HSE06 on r2SCAN geometries run on Si3Ge in the P-4m2 structure with 2.08% substitution of Si by Te (7.5×10²⁰ cm⁻³), ordered alloy, periodic array of neutral dopants, site beside 2 Si and 2 Ge, at the undoped r2SCAN lattice, site symmetry mm2, no spin-orbit coupling (remark: not checked against measurements; another form is close in energy, and other methods may prefer it) finished: ΔE_VBM (doped minus undoped, host cores aligned) = -0.090 eV, valence-band-edge spectral weight after doping = 97 %, Te-projected weight of the valence-band edge = 2.7 %, doping-induced conduction band edge shift (aligned at the host cores) = -0.132 eV, spectral weight retained by the conduction band edge = 97 %, Te character of the CBM = 4.1 %
LAK on r2SCAN geometries run on InP (F-43m) with Te on 3.7% of the P sites (7.3×10²⁰ cm⁻³), periodic array of neutral dopants, at the undoped r2SCAN+rVV10 lattice, no spin-orbit coupling (remark: not checked against measurements) finished: ΔE_VBM (doped minus undoped, host cores aligned) = -0.047 eV, valence-band-edge spectral weight after doping = 99 %, Te-projected weight of the valence-band edge = 3.2 %, doping-induced conduction band edge shift (aligned at the host cores) = -0.033 eV, spectral weight retained by the conduction band edge = 98 %, Te character of the CBM = 0.9 %
r2SCAN meta-GGA run on arsenic-doped 3C-SiC (F-43m) with [As_C] = 4.5×10²⁰ cm⁻³ (0.926% of that sublattice), periodically repeated neutral dopants, lattice constants fixed at the undoped r2SCAN values, no SOC (remark: not checked against measurements) finished: ΔE_VBM (doped minus undoped, host cores aligned) = 0.006 eV, valence-band-edge spectral weight after doping = 97 %, As-projected weight of the valence-band edge = 1.9 %, doping-induced conduction band edge shift (aligned at the host cores) = -0.041 eV, spectral weight retained by the conduction band edge = 99 %, As character of the CBM = 0.9 %
HSE06 on r2SCAN geometries run on β-Ga2O3 (C2/m) with Al on 2.5% of the Ga sites (9.5×10²⁰ cm⁻³), periodic array of neutral dopants, site beside 6 O, at the undoped r2SCAN lattice, site symmetry m, no spin-orbit coupling (remark: not checked against measurements; another form is close in energy, and other methods may prefer it) finished: ΔE_VBM (doped minus undoped, host cores aligned) = 0.012 eV, valence-band-edge spectral weight after doping = 99 %, Al-projected weight of the valence-band edge = 0.0 %, doping-induced conduction band edge shift (aligned at the host cores) = 0.026 eV, spectral weight retained by the conduction band edge = 100 %, Al character of the CBM = 0.6 %
r2SCAN meta-GGA run on bulk SnO2 (P42/mnm) in which As substitutes for 6.25 mol% of the Sn (dopant density 1.7×10²¹ cm⁻³), periodically repeated neutral dopants, lattice constants fixed at the undoped r2SCAN values, no SOC (remark: not checked against measurements) finished: ΔE_VBM (doped minus undoped, host cores aligned) = 0.008 eV, valence-band-edge spectral weight after doping = 99 %, As-projected weight of the valence-band edge = 0.0 %, doping-induced conduction band edge shift (aligned at the host cores) = -0.494 eV, spectral weight retained by the conduction band edge = 87 %, As character of the CBM = 9.3 %
LAK on r2SCAN geometries run on F-43m SiGe with [Sb_Si] = 1.5×10²¹ cm⁻³ (6.25% of Si sites), non-SOC calculation, ordered alloy host at its undoped r2SCAN lattice constants, periodic neutral impurity array (remark: not checked against measurements) finished: ΔE_VBM (doped minus undoped, host cores aligned) = -0.072 eV, valence-band-edge spectral weight after doping = 98 %, Sb-projected weight of the valence-band edge = 5.7 %, doping-induced conduction band edge shift (aligned at the host cores) = -0.108 eV, spectral weight retained by the conduction band edge = 97 %, Sb character of the CBM = 8.7 %
TASK on r2SCAN geometries run on Si3Ge (P-4m2) with B on 1.56% of the Ge sites (1.9×10²⁰ cm⁻³), ordered alloy, periodic array of neutral dopants, at the undoped r2SCAN lattice, no spin-orbit coupling (remark: not checked against measurements) finished: ΔE_VBM (doped minus undoped, host cores aligned) = 0.023 eV, valence-band-edge spectral weight after doping = 99 %, B-projected weight of the valence-band edge = 0.7 %, doping-induced conduction band edge shift (aligned at the host cores) = 0.022 eV, spectral weight retained by the conduction band edge = 99 %, B character of the CBM = 0.2 %
HSE06 on r2SCAN geometries run on SnO2 (P42/mnm) with Ge on 4.17% of the Sn sites (1.1×10²¹ cm⁻³), periodic array of neutral dopants, at the undoped r2SCAN lattice, no spin-orbit coupling (remark: not checked against measurements) finished: ΔE_VBM (doped minus undoped, host cores aligned) = 0.057 eV, valence-band-edge spectral weight after doping = 97 %, Ge-projected weight of the valence-band edge = 0.0 %, doping-induced conduction band edge shift (aligned at the host cores) = -0.076 eV, spectral weight retained by the conduction band edge = 99 %, Ge character of the CBM = 2.8 %
r2SCAN meta-GGA run on 3C-SiC (F-43m) with As on 6.25% of the C sites (3.0×10²¹ cm⁻³), periodic array of neutral dopants, at the undoped r2SCAN lattice, no spin-orbit coupling (remark: not checked against measurements) finished: ΔE_VBM (doped minus undoped, host cores aligned) = 0.136 eV, valence-band-edge spectral weight after doping = 84 %, As-projected weight of the valence-band edge = 14 %, doping-induced conduction band edge shift (aligned at the host cores) = -0.200 eV, spectral weight retained by the conduction band edge = 98 %, As character of the CBM = 4.0 %
r2SCAN meta-GGA run on Fd-3m Ge_(1−x)Bi_x with x = 1.85% (8.1×10²⁰ substitutional Bi atoms per cm³), non-SOC calculation, ordered array of neutral impurities, host at its undoped r2SCAN lattice constants, conduction band edge defined at L (remark: not checked against measurements) finished: ΔE_VBM (doped minus undoped, host cores aligned) = -0.039 eV, valence-band-edge spectral weight after doping = 99 %, Bi-projected weight of the valence-band edge = 3.0 %, doping-induced conduction band edge shift (aligned at the host cores) = -0.082 eV, spectral weight retained by the conduction band edge = 97 %, Bi character of the CBM = 3.6 %
TASK on r2SCAN geometries run on Si3Ge (P-4m2) with As on 4.17% of the Si sites (1.5×10²¹ cm⁻³), ordered alloy, periodic array of neutral dopants, site beside 2 Si and 2 Ge, at the undoped r2SCAN lattice, site symmetry mm2, no spin-orbit coupling (remark: not checked against measurements; another form is close in energy, and other methods may prefer it) finished: ΔE_VBM (doped minus undoped, host cores aligned) = -0.109 eV, valence-band-edge spectral weight after doping = 98 %, As-projected weight of the valence-band edge = 3.2 %, doping-induced conduction band edge shift (aligned at the host cores) = -0.097 eV, spectral weight retained by the conduction band edge = 98 %, As character of the CBM = 3.0 %
LAK on r2SCAN geometries run on InAs (F-43m) with P on 6.25% of the As sites (1.1×10²¹ cm⁻³), periodic array of neutral dopants, at the undoped r2SCAN+rVV10 lattice, no spin-orbit coupling (remark: not checked against measurements) finished: ΔE_VBM (doped minus undoped, host cores aligned) = -0.023 eV, valence-band-edge spectral weight after doping = 99 %, P-projected weight of the valence-band edge = 3.9 %, doping-induced conduction band edge shift (aligned at the host cores) = -0.003 eV, spectral weight retained by the conduction band edge = 100 %, P character of the CBM = 3.0 %
LAK on r2SCAN geometries run on F-43m InAs with [Bi_As] = 1.1×10²¹ cm⁻³ (6.25% of As sites), neutral dopant repeated periodically, cell clamped at the dopant-free r2SCAN+rVV10 lattice, SO coupling ignored (remark: not checked against measurements) finished: ΔE_VBM (doped minus undoped, host cores aligned) = 0.138 eV, valence-band-edge spectral weight after doping = 91 %, Bi-projected weight of the valence-band edge = 12 %, doping-induced conduction band edge shift (aligned at the host cores) = 0.036 eV, spectral weight retained by the conduction band edge = 98 %, Bi character of the CBM = 2.5 %
TASK on r2SCAN geometries run on In2O3 (Ia-3) with Zr on 6.25% of the In sites (1.9×10²¹ cm⁻³), periodic array of neutral dopants, site beside 6 O, at the undoped r2SCAN lattice, site symmetry 2, no spin-orbit coupling (remark: not checked against measurements; another form is close in energy, and other methods may prefer it) finished: ΔE_VBM (doped minus undoped, host cores aligned) = -0.114 eV, valence-band-edge spectral weight after doping = 91 %, Zr-projected weight of the valence-band edge = 0.2 %, doping-induced conduction band edge shift (aligned at the host cores) = 0.050 eV, spectral weight retained by the conduction band edge = 95 %, Zr character of the CBM = 1.0 %
HSE06 on r2SCAN geometries run on beta-Ga2O3 (C2/m) containing 3.2×10²¹ titanium atoms per cubic centimeter in place of 8.33% of its gallium atoms, ordered array of neutral impurities, 6 nearest-neighbor O, pure host's r2SCAN lattice, spin-orbit coupling neglected (remark: not checked against measurements) finished: ΔE_VBM (doped minus undoped, host cores aligned) = -0.029 eV, valence-band-edge spectral weight after doping = 98 %, Ti-projected weight of the valence-band edge = 0.2 %, VB edge exchange splitting (minority spin minus majority spin) = -0.005 eV, doping-induced conduction band edge shift (aligned at the host cores) = 0.256 eV, spectral weight retained by the conduction band edge = 93 %
HSE06 on r2SCAN geometries run on beta-Ga2O3 (C2/m) containing 3.2×10²¹ germanium atoms per cubic centimeter in place of 8.33% of its gallium atoms, r2SCAN cell dimensions of the dopant-free crystal, periodic neutral dopants on 4-coordinate sites with O ligands, local point group m, spin-orbit effects excluded (remark: not checked against measurements; another form is close in energy, and other methods may prefer it) finished: ΔE_VBM (doped minus undoped, host cores aligned) = -0.100 eV, valence-band-edge spectral weight after doping = 95 %, Ge-projected weight of the valence-band edge = 0.1 %, doping-induced conduction band edge shift (aligned at the host cores) = -0.647 eV, spectral weight retained by the conduction band edge = 93 %, Ge character of the CBM = 12 %